DFT results

Calculations on the band of the C-H stretch of CH3 bonded to Si (the lower in wavenumber of 2 such; one mode per cell) at the reacting site after the step SiMe3(NMe2) → SiMe3* + NMe2* on Si3N4(0001) (β phase, clean surface) (slab model with a cell area of 1.5 nm²) with rev-vdW-DF2 (remark: the product may have lower forms) yield an average length of the stretching bonds of 1.108 angstrom.
Calculations on the band of the O-H stretch of OH bonded to Si (one mode per cell) at the reacting site before the step B-O-H* + Hf(NMe2)4 → B-O-Hf(NMe2)3* + HNMe2 (earlier: BCl3 binds at O-H and loses Cl as HCl, then H2O replaces the grafted group's Cl with OH, releasing HCl (twice)) on α-cristobalite SiO2(101) with a single-silanol density of 4.9 nm⁻² (slab model with a cell area of 1.6 nm²) with rev-vdW-DF2 yield an average length of the stretching bonds of 0.976 angstrom.
With DFT-PBEsol, we obtain for the band of the O-H stretch of hydrogen-bonded OH bonded to two Hf (one mode per cell) at the reacting site before the step N-H* + SiMe3(NMe2) → N-SiMe3* + HNMe2 on aminated monoclinic HfO2(001) with 3.8 bridging NH2 and 3.8 bridging OH per nm² (slab model with a cell area of 1.1 nm²) an average length of the stretching bonds of 1.020 angstrom.
Calculations on the band of the Si-H stretch of SiH bonded to three Si (one mode per cell) at the reacting site after the step AsH3(g) → AsH2* + H* (at an adatom and the nearest rest atom (bare Si and bare Si)) on clean Si(111)-2×2 with adatoms (slab model with a cell area of 1.5 nm²) with r2SCAN+rVV10 (remark: the product may have lower forms) yield an average length of the stretching bonds of 1.494 angstrom and a Cartesian force constant of the bonded pair projected onto the bond axis of 15.9 eV/Å².
With r2SCAN+rVV10, we obtain for the band of the Ga-O stretch of OH bonded to Ga (the higher in wavenumber of 2 such; one mode per cell) at the reacting site before the step O-H* + WF6 → O-WF5* + HF on amorphous InGaZnO4 with 6.9 OH per nm² (1.2 nm² cell) (remark: one small patch, and a learned potential made the glass) an average length of the stretching bonds of 1.789 angstrom and a Cartesian force constant of the bonded pair projected onto the bond axis of 19.8 eV/Å².
With rev-vdW-DF2, we obtain for the band of the C-C stretch of CH2 bonded to C and Ru (mixed with the C-C stretch of CH3 bonded to C; the lower in wavenumber of 2 such; one mode per cell) at the reacting site after the step Ru(dmbd)(CO)3 → Ru(dmbd)(CO)2* + CO (dmbd = 2,3-dimethylbutadiene) on hydroxylated α-Al2O3(0001), with 15.3 bridging OH per nm² (1.4 nm² cell) (remark: the product may have lower forms) an average length of the stretching bonds of 1.441 angstrom.
Calculations on the band of the Si-Cl stretch of Cl bonded to Si (mixed with the Ru-Si stretch of Si bonded to three Cl and Ru; one mode per cell) at the reacting site after the step SiCl4 → SiCl3* + Cl* on uncovered (0001) face of ruthenium (slab model with a cell area of 1.0 nm²) with DFT-PBEsol (remark: the product may have lower forms) yield an average length of the stretching bonds of 2.064 angstrom.
Calculations on the band of the symmetric Si-C stretch of CH3 bonded to Si (mixed with the Al-N stretch of NH bonded to Al and Si; Si-N stretch of NH bonded to Al and Si; the lower in wavenumber of 2 such; one mode per cell) at the reacting site after the step N-H* + SiMe3(NMe2) → N-SiMe3* + HNMe2 on NH2/H-terminated AlN(10-10) (one NH2 on each surface Al, one H on each surface N) (slab model with a cell area of 0.9 nm²) with rev-vdW-DF2 (remark: the product may have lower forms) yield an average length of the stretching bonds of 1.890 angstrom.
With DFT-PBEsol, we obtain for the band of the Mo-O stretch of O bonded to Mo (one mode per cell) at the reacting site after the step MoO2Cl2 → MoO2Cl* + Cl* on clean rutile SnO2(110) (slab model with a cell area of 1.3 nm²) (remark: the product may have lower forms) an average length of the stretching bonds of 1.670 angstrom.
Calculations on the band of the C-H stretch of CH3 bonded to N (the lower in wavenumber of 2 such; 2 modes per cell) at the reacting site before the step NMe2* → NMe* + CH3* (earlier: NMe2 is adsorbed alone) on uncovered (110) face of molybdenum (slab model with a cell area of 1.1 nm²) with r2SCAN+rVV10 yield an average length of the stretching bonds of 1.105 angstrom and a Cartesian force constant of the bonded pair projected onto the bond axis of 25.7 eV/Å².
Calculations on the band of the C-H stretch of CH3 bonded to O (the highest in wavenumber of 3 such; one mode per cell) at the reacting site before the step OMe* + H* → MeOH (earlier: MeOH dissociates at a bond to H) on uncovered (111) face of iridium (slab model with a cell area of 1.0 nm²) with DFT-PBEsol yield an average length of the stretching bonds of 1.110 angstrom.
Calculations on the band of the O-H stretch of OH bonded to three Zn (3 modes per cell) at the reacting site before the step O-H* + HfCl4 → O-HfCl3* + HCl on hydroxylated (0001) surface of wurtzite ZnO with 5.6 bridging OH groups per nm² (slab model with a cell area of 1.1 nm²) with r2SCAN+rVV10 (remark: the slab has an unscreened polarization field) yield an average length of the stretching bonds of 0.961 angstrom and a Cartesian force constant of the bonded pair projected onto the bond axis of 50.1 eV/Å².